First-principles data

With r²SCAN, we obtain for the Al2Pt5Y (103) surface in I4/mmm (top layer Pt, then Al) a work function Φ of 4.17 eV.
With r2SCAN with HSE06 band edges, we obtain for Cu on Ag's site in Ag3Cu3P2S8 in P1 (site 1a at 0.01 0.47 0.74, in the growth that favours it most) a defect formation energy at mid-gap of -0.02 eV.
With HSE06, we obtain for the scheelite-type TcKO4 (101) surface (top layer O, then O, Tc and O, from the bulk band edges) an ionisation energy of 9.80 eV.
With r2SCAN with HSE06 band edges, we obtain for Sn on Bi's site in monazite-type BiPO4 in P21/c a zero-phonon transition energy for electron capture by the q = 0 defect of 3.11 eV, a relaxation energy for electron capture in charge state 0 of 1.48 eV, an avg. phonon energy (e⁻ capture at q = 0) of 61 meV, a Huang–Rhys factor (lower bound) for electron capture in the 0 charge state of 24.2, a classical electron capture barrier ΔE_b (initial charge 0) of 0.45 eV and a luminescence peak if a centre of charge 0 captures an electron radiatively of 1.63 eV.
Calculations on the MgLaCa (100) surface in P4/nmm (top layer MgLaCa, then MgLaCa) with r²SCAN yield a work function Φ of 2.90 eV.
With r2SCAN+rVV10, we obtain for VTe3 in Cmcm a mean atomic volume of 25.2 Å³/atom.
With r2SCAN+rVV10, we obtain for TiS3 in P2_1/m a computed electronic band gap of a single layer of 0.52 eV.
Calculations on the Zr5HfN5 (010) surface in C2/m (top layer Zr5HfN5, then Zr5HfN5) with r²SCAN yield a work function Φ of 2.62 eV.
Calculations on Ti and Y on each other's sites in perovskite YTiO3 in Pnma (charge: 0) with r2SCAN+U yield a formation energy of a close antisite pair of 2.02 eV.
Calculations on interstitial K diffusion in ordered crystalline ZnGaInO4 (+1 charge state) with RPA+ on r2SCAN's orbitals (remark: r2SCAN's barrier changed by -0.36 eV from the smaller supercell to the larger, so it may not be converged in the cell's size; In r2SCAN a form with the displaced host atom further from the guest, or the host further rearranged, lies up to 0.2 eV below the lowest compact form; this method missed its lab check) yield a diffusion barrier along [0 1 0] of 0.98 eV.
Calculations on the point defect Cl_O in Na3SbO3 in I-43m with r2SCAN with HSE06 band edges yield a spectral width of the emission at T = 300 K (e⁻ capture, initial q = +1) of 0.53 eV.
With r2SCAN+rVV10, we obtain for the GaAgTeSe (110) surface in I2_12_12_1 (top layer Se, then AgGa and, on the other side, top layer AgGaTe2, then Se) a mean specific surface energy of 0.42 J/m² and a mean direction-averaged surface stress (tensile positive) of 0.7 N/m.
Calculations on Sb on Ga's site in GaAlSb2 in R3m with HSE06 (remark: further charges may be stable) yield a (2+/+) thermodynamic transition level above the valence band edge of 0.54 eV, a (2+/+) thermodynamic transition level below the conduction band edge of 0.51 eV, a (+/0) thermodynamic transition level above the valence band edge of 0.85 eV and a (+/0) thermodynamic transition level below the conduction band edge of 0.20 eV.
Calculations on the point defect Vac_Zn in double perovskite TiZnLa2O6 with r2SCAN with HSE06 band edges (remark: further charges may be stable) yield a (4+/2+) thermodynamic transition level above the valence band edge of 0.18 eV, a (4+/2+) thermodynamic transition level below the conduction band edge of 4.51 eV, a (2+/2−) thermodynamic transition level above the valence band edge of 0.76 eV and a (2+/2−) thermodynamic transition level below the conduction band edge of 3.93 eV.
With r2SCAN+rVV10 with HSE06 band edges, we obtain for the point defect Ag_Nb in NbAg3S4 in P-43m (at the chemical potential limit most favorable to the defect) (remark: further charges may be stable) a defect formation energy at mid-gap of 2.59 eV.
With HSE06, we obtain for C on O's site next to interstitial Ga in beta-Ga2O3 in C2/m (remark: C_O–Ga_i(+7) may not be converged; shallow levels aren't counted) a most positive stable net charge of 7 e.
With r2SCAN+rVV10 with HSE06 band edges, we obtain for the point defect Vac_Se in MoWSe4 in Cmm2 (Wyckoff position 4e at (0, 0.12, 0.33)) a spectral width of the emission at T = 300 K (h⁺ capture, initial q = -1) of 0.17 eV.
With HSE06, we obtain for the point defect C_W in WO3 in P2_1/c a (2+/2−) thermodynamic transition level above the valence band edge of 1.81 eV and a (2+/2−) thermodynamic transition level below the conduction band edge of 1.27 eV.
With r2SCAN with HSE06 band edges, we obtain for α-MgSO4 (remark: only lower bounds) a p-type limit of E_F − E_V of 0.93 eV and an n-type pinning energy below the conduction band minimum of 2.80 eV.
With HSE06, we obtain for the point defect S_Cl in AuAgCl4 in C2/c (8f lattice site located at 0.12, 0.02, 0.41) a (+/0) thermodynamic transition level above the valence band edge of 0.32 eV and a (+/0) thermodynamic transition level below the conduction band edge of 1.45 eV.
With r²SCAN, we obtain for a random alloy of Cr0.5Ti0.5N in Fm-3m an average magnitude of the local Cr spin moment (atomic spheres) of 2.28 μB and an average magnitude of the local Ti spin moment (atomic spheres) of 0.17 μB.
With HSE06, we obtain for a Mg_Zr-Ca_Zr pair in baddeleyite (ZrO2) an association energy for Fermi energy at mid-gap (positive = bound) of -0.57 eV and an association energy for Fermi energy at the conduction band edge (positive = bound) of -0.57 eV.
With r2SCAN with HSE06 band edges, we obtain for the point defect Vac_O in ZnLaPO in P4/nmm (remark: further charges may be stable) a (2+/+) thermodynamic transition level above the valence band edge of 0.90 eV and a (2+/+) thermodynamic transition level below the conduction band edge of 0.53 eV.
With r²SCAN, we obtain for the random-alloy phase of IrAs0.75Sb2.25 in Im-3 a mean atomic volume of 23.8 Å³/atom.